Task: estimate the DFT-r2SCAN result for Li3Ce3PuS8 in R-3m.
Answer: magnetic moment per atom 0.5 μB per atom